Calculated properties

Li2ICl [P3m1] | DFT-r2SCAN | ΔHf: -1.69 eV per atom
Ni3Sb2Te2 [Cm] | DFT-r2SCAN | ΔHf: -0.21 eV per atom